Formula, Case, Method, Remark, Core-level Pt 4f binding-energy shift (relative to the mean line inside the electrode) [eV]
monoclinic HfO2(010) between Pt(111) electrodes, Pt atom (bonded to 9 Pt at 2.66 to 2.87 Å; in the electrode's outer plane) in a stack, r²SCAN ΔSCF, atoms' shifts narrowly missed their lab check; one small model of the interface, -0.13
amorphous SiO2 layer contacted on both sides by Pt(111), Pt atom (bonded to 9 Pt at 2.69 to 2.83 Å; in the electrode's outer plane) in a stack, r²SCAN ΔSCF, "atoms' shifts narrowly missed their lab check; one small model of the interface; the stack has a lower, rebuilt form", -0.41